LiGa5S8 (lithium gallium sulfide) (No. 5)
functional: HSE06 hybrid DFT
calculated band gap: 2.84 eV

Ta-Fe-Al compound Ta2FeAl3 (No. 194)
functional: r2SCAN meta-GGA
magnetic moment: 0.00 μ_B/atom

Ta3O2 (tantalum oxide) (No. 123)
functional: r2SCAN meta-GGA
cell volume per atom: 14.4 Å3/atom

ClFO3 (No. 160)
functional: r2SCAN+rVV10
cell volume per atom: 15.7 Å3/atom

Sc-Mg-Rh compound ScMg2Rh2 (No. 139), (001) facet
functional: r2SCAN meta-GGA
workfunction: 3.09 eV

CsLa4InTe4 (P2/m), (001) surface
functional: r2SCAN+rVV10
surface formation energy: 0.44 J m⁻²

La2O2S3Sn(101) surface (No. 62)
functional: r2SCAN+rVV10
surface formation energy: 0.86 J m⁻²

InGa3S6 (Pc), (100) surface
functional: r2SCAN+rVV10
remark: may be polar
surface formation energy: 0.65 J m⁻²

B10F2LiMg2V4 (No. 166), no spin
functional: r2SCAN meta-GGA
formation energy: -1.05 eV atom⁻¹

Br23Ca4CdGdTh3 (No. 6)
functional: r2SCAN+rVV10
density: 5.33 g/cm^3
energy above the lowest-energy combination of other phases: 87 meV per atom
cohesive energy (E_coh): 4.06 eV atom⁻¹

Fe-Ga compound Fe8Ga (No. 139)
functional: r2SCAN meta-GGA
largest atomic magnetic moment: 2.78 μB
magnetisation μ_0M: 2.26 T
abs(P(E_F)): 41 %
ferromagnetic stabilization energy relative to the lowest competing magnetic order: 219 meV per magnetic atom

Y2NiHfO6 (yttrium nickel hafnium oxide) (No. 14), (112) facet
functional: r2SCAN+U
surface formation energy: 1.39 J m⁻²